Simulation summary

At the AM05 level, trigonal MgCd3Hg2S6 (P3m1) shows an enthalpy of formation of -0.6 eV per atom.